Simulation summary

We ran transition-state theory on HSE06-D3(BJ)//r2SCAN+rVV10 on trimethylindium adsorbed on a full inhibitor layer of aniline (bound by aniline + OH* → C6H6N* + H2O; 4.2 per nm²), less one molecule per cell, on amorphous HfO2 with 6.7 OH per nm² (1.19 nm² cell, gas at 10 Pa) (remark: not checked against measurements; one patch of a glass that a learned potential made; with estimated vibrations) and found that its log10 of the equilibrium fractional coverage by the intact molecule, ignoring reactions (250 °C) is -5.1.